Crystal	System	Functional	Remark	Intrinsic-atomic-orbital (IAO) charge of Se (ground state) [e]
SiO2/Si3N4 interface	added Se atom (bonded to 2 Si at 2.19 to 2.23 Å with an angle of 98°; 5.6 Å into the amorphous Si3N4 from the interface) at an N dangling bond (backed by two Si) with Se in place of the N (charge 0; 5.6 Å into the amorphous Si3N4 from the interface) in a stack	DFT-HSE06	one small model of the interface	-0.24